Computed values

- orthorhombic ordered Nb₀.₅Ta₀.₅Si (Cmmm, #65): DFT-LDA average Fermi velocity 7.303 10⁵ m/s
- AuSiAs (F-43m): DFT (r2SCAN) (remark: doubtful) average Fermi velocity 5.567 10⁵ m/s
- hexagonal ordered Hf₀.₅Zr₀.₅N (P6̄m2, #187), (0001) in-plane biaxial strain of -1.6%: TPSS (remark: doubtful) average Fermi velocity 5.055 10⁵ m/s
- L11 NiCu, -2.4% [11̄00] uniaxial strain: WC average Fermi velocity 3.702 10⁵ m/s
- orthorhombic HfTaSi₂ (Cmmm, #65): DFT (PBE) average Fermi velocity 5.282 10⁵ m/s
- hexagonal hafnium nitride (HfN) (P6₃/mmc, #194), under an applied pressure of 5 GPa: LAK (remark: doubtful) average Fermi velocity 5.245 10⁵ m/s
- hcp magnesium: DFT (PBE) (remark: doubtful) average Fermi velocity 9.215 10⁵ m/s
- rhombohedral AlCu (R3̄m, #166), (101̄0)-plane biaxial strain: +1%, cell clamped out of plane: DFT-LDA (remark: doubtful) average Fermi velocity 7.749 10⁵ m/s
- NiAs-type scandium monotelluride (P6₃/mmc, #194), (0001) in-plane biaxial strain of +2%: DFT (PBE) (remark: doubtful) average Fermi velocity 3.384 10⁵ m/s
- hcp cobalt (P6₃/mmc, #194), (0001) in-plane biaxial strain of +0.8%: DFT (PBEsol) (remark: doubtful) average Fermi velocity 3.494 10⁵ m/s
- simple cubic arsenic: DFT-LDA (remark: doubtful) average Fermi velocity 16.14 10⁵ m/s
- 1T-platinum ditelluride, (101̄0)-plane biaxial strain: +2%, cell clamped out of plane: PBE+D3(BJ) (remark: doubtful) average Fermi velocity 5.255 10⁵ m/s
- PdAgCuIn (P3m1): DFT-LDA (remark: doubtful) average Fermi velocity 7.447 10⁵ m/s
- Mo2RhPt (Pmm2), +1.6% biaxial strain in the (100) plane, other dimensions held: DFT (PBEsol) (remark: doubtful) average Fermi velocity 4.004 10⁵ m/s
- hexagonal ordered NiSe₀.₅S₀.₅ (P6̄m2, #187), +3.6% [11̄00]/[0001] shear strain: DFT-LDA average Fermi velocity 3.926 10⁵ m/s, energy difference ΔE with respect to the unstrained lattice 0.192 meV atom⁻¹, shear stress component 0.185 GPa
- cubic BiSi₃ (Im3̄m, #229): WC (remark: doubtful) average Fermi velocity 8.972 10⁵ m/s